[r²SCAN] EuPd2P2 (I4/mmm, #139): interband ε2 (0.5 eV) = 62, interband ε2 (0.75 eV) = 33, interband ε2 (1 eV) = 14, interband ε2 (1.25 eV) = 11, interband ε2 (1.5 eV) = 13, interband ε2 (2 eV) = 15
[r²SCAN] La2Mg4IrAu (Amm2, #38): mean Bader basin volume (La) = 26.3 Å³, mean Bader basin volume (Mg) = 12.4 Å³, mean Bader basin volume (Ir) = 45.9 Å³, mean Bader basin volume (Au) = 42.3 Å³
[r2SCAN+rVV10] BaAgAuSe2 (Cmme, #67): energy of formation = -1.00 eV/atom
[HSE] Li2CaZrSe4 (P2/m, #10): calculated band gap = 1.33 eV
[r²SCAN] Sr3LaNb3O12 (R3): nearest neighbours (Nb–O) = 1.86 Å, nearest neighbours (La–O) = 2.48 Å, nearest neighbours (Sr–O) = 2.53 Å
[r2SCAN+rVV10] LaInGeSe4 (P21): quadrupole coupling size (In) = 76.0 MHz, highest NQR line (In) = 12.4 MHz, field gradient Vzz (Ge) = -1.84 ×10²¹ V/m², field gradient's asymmetry (Ge) = 0.75, quadrupole coupling size (Ge) = 8.74 MHz, highest NQR line (Ge) = 1.39 MHz
[r2SCAN+U] CrP2O6 (C2/c, #15): nearest neighbours (P–O) = 1.49 Å, nearest neighbours (Cr–O) = 1.99 Å
[r2SCAN with spin–orbit coupling] Ra2PdO3 (Immm, #71): valence spin splitting = 0.00 meV, valence spin splitting coefficient α = 0.00 eV Å, conduction spin splitting = 0.00 meV, conduction spin splitting coefficient α = 0.00 eV Å
[r2SCAN+U] Sr4Fe3MoO12 (Im-3m, #229): mean Bader basin volume (Sr) = 15.7 Å³, mean Bader basin volume (Fe) = 7.1 Å³, mean Bader basin volume (Mo) = 8.0 Å³, mean Bader basin volume (O) = 12.5 Å³
[r2SCAN+rVV10] Y6GaTe3S2 (C2/m): interband ε2 (3 eV) = 6.3, interband ε2 (5 eV) = 7.7
[r²SCAN] BaAlTaO5 (C2/c): distance to the next valence band = 0.07 eV
[r2SCAN+rVV10] Ag3AuTe2 (Ibam, #72): electrons per atom (filled shells, Ag 4d) = 9.9, band centre from the Fermi level (filled shells, Ag 4d) = -4.03 eV, electrons per atom (filled shells, Au 5d) = 9.7, band centre from the Fermi level (filled shells, Au 5d) = -4.09 eV, electrons per atom (filled shells, Te 5s) = 1.8, band centre from the Fermi level (filled shells, Te 5s) = -11.44 eV